First-principles data

When AuBaO$_{6}$Se$_{2}$ (C2/c) is calculated with r²SCAN, the formation energy per atom is -1.24 eV/atom. When Cu$_{2}$Pd$_{3}$Si (Cmmm) is calculated with r²SCAN, the PDOS(E$_{F}$) of palladium 4d orbitals per eV per atom of Pd is 0.23, the PDOS(E$_{F}$) of copper 3d orbitals per eV per atom of Cu is 0.12 and the PDOS(E$_{F}$) of silicon 3p orbitals per eV per atom of Si is 0.41. We ran r2SCAN+U+rVV10 on Br$_{5}$HgKMn (C2/c) and found that its distance to the convex hull is 62 meV/atom, its density ρ is 4.48 g/cm³ and its formation energy E$_{f}$ calculated with spin–orbit coupling (SOC) is -1.117 eV/atom. We ran r²SCAN on InTa$_{4}$ (C2/m) and found that its atomic volume is 18.7 Å³/atom. When Eu$_{3}$O$_{7}$Sb (Cmcm) is calculated with r²SCAN, the magnetization is 1.38 T. We ran r²SCAN on Ge$_{2}$IrPdSr (I$\bar{4}$m2) and found that its mean Sr Bader volume is 17.9 Å3, its mean Ir Bader volume is 23.1 Å3, its mean Pd Bader volume is 19.2 Å3 and its mean Ge Bader volume is 18.5 Å3. We ran r2SCAN+rVV10 shifted to the HSE06 gap on CeK$_{4}$La$_{3}$S$_{8}$ (R$\bar{3}$m) and found that its direct-transition absorption onset at α = 1 × 10⁴ cm⁻¹ is 5.31 eV, its calculated absorption edge offset above E$_{g}$ is 2.26 eV, its direct-transition absorption onset at α = 10 × 10⁴ cm⁻¹ is 5.40 eV, its coefficient of direct absorption for 589 nm light is 0.00 per μm and its ideal solar cell efficiency η (thickness L = 0.5 μm, direct absorption) is 1.4 %. When BaCa$_{2}$Zn$_{4}$ (Immm) is calculated with r²SCAN, the atomic volume is 27.3 Å³/atom. We ran r²SCAN on Al$_{3}$BiPd$_{12}$ (P4/mmm) and found that its average Bader charge of Pd is -0.49 e, its average Bader charge of Al is 1.72 e and its average Bader charge of Bi is 0.71 e. We ran r²SCAN on Au$_{4}$CuMg$_{5}$ (P4/mmm) and found that its plasma frequency is 8.11 eV, its RMS Fermi velocity is 12.7 ×10⁵ m/s, its bulk resistivity × electron mean free path is 9.77 ×10⁻¹⁶ Ω m², its ω$_{p}$,min is 8.00 eV, its maximum plasma frequency is 8.17 eV and its resistivity–mean free path product along the best axis is 9.47 ×10⁻¹⁶ Ω m². When InSn$_{3}$Y$_{4}$ (Pmm2) is calculated with r²SCAN, the average Bader charge of Y is 1.54 e, the average Bader charge of In is -1.40 e and the average Bader charge of Sn is -1.59 e. We ran r2SCAN+rVV10 on Ba4PdPt (C2/c) and found that its formation energy per atom is -0.52 eV/atom. We ran r²SCAN on IrO$_{6}$Sr$_{2}$Ta (Fm$\bar{3}$m) and found that its stiffness coefficient c$_{11}$ is 403 GPa, its stiffness coefficient c$_{12}$ is 94.7 GPa and its stiffness coefficient c$_{44}$ is 55.9 GPa. When MgO$_{10}$V$_{4}$Zn (Amm2) is calculated with r2SCAN+U, the band-gap shift per unit pressure is -5.4 meV/GPa, the calculated change in band gap per unit volumetric strain is 0.60 eV, the calculated rate of change of the minimum vertical gap with the natural logarithm of volume is 0.56 eV, the fractional change in magnetic moment per fractional change in volume is 0.24 and the K is 111 GPa. We ran r²SCAN on Nb$_{5}$Ru$_{6}$Zr (P2/m) and found that its average Bader charge of Zr is 1.57 e, its average Bader charge of Nb is 1.10 e and its average Bader charge of Ru is -1.18 e. We ran r²SCAN on EuF$_{6}$Rb$_{3}$ (R$\bar{3}$m) and found that its atomic volume is 23.5 Å³/atom. When La8RuIrPt2 (P2/m) is calculated with r²SCAN, the plasma frequency is 2.50 eV, the RMS Fermi velocity is 3.19 ×10⁵ m/s, the bulk resistivity × electron mean free path is 26.7 ×10⁻¹⁶ Ω m², the ω$_{p}$,min is 2.09 eV, the maximum plasma frequency is 3.08 eV and the resistivity–mean free path product along the best axis is 17.8 ×10⁻¹⁶ Ω m². We ran r²SCAN on IrScSn (P$\bar{6}$2m) and found that its real part ε$_{1}$ of the complex permittivity for 633 nm light is 15 and its absorptive part ε$_{2}$ of the complex permittivity for 633 nm light is 15. When Ac$_{3}$PuRb$_{4}$S$_{8}$ (R$\bar{3}$m) is calculated with r2SCAN+rVV10, the EFG V$_{zz}$ (Ac) is 16.8 ×10²¹ V/m² and the electric field gradient asymmetry η at the actinium nucleus is 0.33. We ran r2SCAN+rVV10 on Co$_{2}$Nb$_{4}$NiSe$_{12}$ (C2/m) and found that its formation energy per atom is -0.78 eV/atom. When C$_{4}$H$_{2}$Cl$_{2}$N$_{4}$O$_{2}$ (C2/c) is calculated with r2SCAN+rVV10, the per-atom electron population of the occupied C(2p) states is 2.2, the C 2p-band center vs. VBM (occupied states) is -5.82 eV, the per-atom electron population of the occupied H(1s) states is 0.5, the H 1s-band center vs. VBM (occupied states) is -7.47 eV, the per-atom electron population of the occupied O(2p) states is 4.4 and the O 2p-band center vs. VBM (occupied states) is -3.27 eV. When Au$_{2}$Mg$_{3}$Rh (P4/mmm) is calculated with r²SCAN, the imaginary part of the interband dielectric function at 3 eV is 7.8 and the imaginary part of the interband dielectric function at 5 eV is 2.9. When Am$_{6}$O$_{12}$Re (R$\bar{3}$) is calculated with r²SCAN, the formation energy per atom is -2.98 eV/atom. When C$_{11}$H$_{8}$Cl$_{2}$N$_{2}$OS (P$\bar{1}$) is calculated with r2SCAN+rVV10, the band-gap shift per unit pressure is -132 meV/GPa, the calculated change in band gap per unit volumetric strain is 1.35 eV, the calculated rate of change of the minimum vertical gap with the natural logarithm of volume is 1.37 eV and the K is 10.2 GPa. When P$_{2}$PtSi$_{3}$ (P1) is calculated with r²SCAN, the mean Pt Bader volume is 23.0 Å3, the mean Si Bader volume is 11.6 Å3 and the mean P Bader volume is 22.5 Å3. When CrFeNi$_{2}$ (I$\bar{4}$m2) is calculated with r²SCAN, the magnetic moment per atom is 0.10 μB per atom. We ran r²SCAN on La3Ga3Al2 (Cmcm) and found that its absorption cross section per unit volume of a small sphere in water from 400 to 700 nm is 16 μm²/μm³ and its absorption cross section per unit volume of a small sphere in water from 700 to 1350 nm is 6.0 μm²/μm³. We ran r²SCAN on silver metagermanate (P2$_{1}$2$_{1}$2$_{1}$) and found that its electron effective mass along [001] is 0.36 m0, its electron effective mass along the a axis is 0.52 m0 and its electron effective mass along b is 0.81 m0. We ran r2SCAN+rVV10 on C6H8O3 (P21/c) and found that its electron effective mass m$_{n}$* (density of states) is 6.5 m0, its conduction band effective density of states N$_{c}$ at room temperature is 4.1e+20 per cm³, its energy of the next conduction band above the lowest one is 0.00 eV, its effective hole mass is 5.8 m0, its density of states effective mass of holes is 6.7 m0 and its effective density of states for holes at room temperature is 4.3e+20 per cm³. We ran r2SCAN+rVV10 shifted to the HSE06 gap on ordered Mg$_{0.5}$Cd$_{0.5}$Se (R3m) and found that its calculated absorption edge offset above E$_{g}$ is 0.04 eV, its direct-transition absorption onset at α = 10 × 10⁴ cm⁻¹ is 3.49 eV, its coefficient of direct absorption for 589 nm light is 0.00 per μm and its ideal solar cell efficiency η (thickness L = 0.5 μm, direct absorption) is 14.9 %. We ran r²SCAN on BiO$_{2}$Sc$_{2}$ (I4/mmm) and found that its per-atom electron population of the occupied O(2p) states is 4.9 and its barycentre of the filled part of the O 2p band referenced to the Fermi energy is -5.73 eV. When Ba$_{4}$Sb$_{4}$Si (P4$_{2}$/nmc) is calculated with r2SCAN+rVV10, the distance to the convex hull is 33 meV/atom, the E$_{coh}$ is 3.82 eV/atom, the density ρ is 5.04 g/cm³ and the formation energy E$_{f}$ calculated with spin–orbit coupling (SOC) is -1.057 eV/atom.